[r2SCAN+rVV10 shifted to the HSE06 gap] Ba4PdBi2Sb2 (C2/m): index of refraction at 5° to the a-axis for a wavelength of 589 nm = 3.51, refractive index at 589 nm for light polarized along b = 3.92, n(589 nm) nearly ⊥ ab = 4.56
[r²SCAN] Y5Cu2Ag (I4/mcm): magnetization = 0.046 T, spin polarization ratio at the Fermi level = 3 %
[r²SCAN] Ce3Si2S8I (C2/c): heat of formation = -1.7 eV atom⁻¹
[r2SCAN shifted to the HSE06 gap+SOC] BaCaPb2Cl8 (Pmmm): static refractive index n(0) = 1.95, optical permittivity ε_opt = 3.81, refractive index at a wavelength of 589 nm = 2.01, long-wavelength birefringence = 0.007, birefringence at a wavelength of 589 nm = 0.008, νd = 21
[r2SCAN+rVV10] TmTe2 (P4/nmm) (remark: metallic, and in good metals electrons carry most of the heat): B/G = 2.41, longitudinal sound velocity vL = 3.54 km s⁻¹, transverse sound velocity = 1.83 km s⁻¹, average acoustic velocity = 2.05 km s⁻¹, θD = 201 K, minimal lattice thermal conductivity (k_min) = 0.44 W/(m·K)
[r²SCAN] Ti4MoPd3 (P4/mmm): bulk elastic modulus = 162 GPa
[r²SCAN] HgGe(PO4)2 (C2/m): P 3p orbital occupancy per atom = 1.1, mean energy of the filled phosphorus 3p states measured from the valence band edge = -5.58 eV, O 2p orbital occupancy per atom = 5.1, mean energy of the filled oxygen 2p states measured from the valence band edge = -3.23 eV
[r²SCAN] BaCoGa3 (Pm-3m): closest Co–Ga contact distance = 2.34 Å, closest Ba–Ga contact distance = 3.31 Å
[r²SCAN] ScTaNi2Pt4 (Pmm2): absolute value of the nuclear quadrupole coupling constant of tantalum = 511 MHz, highest NQR transition frequency for Ta = 106 MHz
[r²SCAN] Sr2MgPtO6 (R-3): Pt 5d orbital occupancy per atom = 7.0, Pt 5d-band center vs. EF (occupied states) = -5.38 eV, O 2p orbital occupancy per atom = 5.1, O 2p-band center vs. EF (occupied states) = -2.53 eV
[r2SCAN+rVV10 shifted to the HSE06 gap] TlHgSbS3 (P21/m): static refractive index n(0) = 3.15, optical permittivity ε_opt = 9.93, refractive index at a wavelength of 589 nm = 3.97, long-wavelength birefringence = 0.560, birefringence at a wavelength of 589 nm = 1.199, direct-transition absorption onset at α = 1 × 10⁴ cm⁻¹ = 1.93 eV
[r2SCAN+rVV10 shifted to the HSE06 gap] KPrSiS4 (P21) (remark: 4f levels left out): direct-transition absorption onset at α = 1 × 10⁴ cm⁻¹ = 3.64 eV, calculated optical absorption onset relative to Eg = 0.09 eV, direct-transition absorption onset at α = 10 × 10⁴ cm⁻¹ = 4.38 eV, coefficient of direct absorption for 589 nm light = 0.00 per μm, theoretical maximum power conversion efficiency of a 0.5 μm thick solar cell from direct absorption = 0.6 %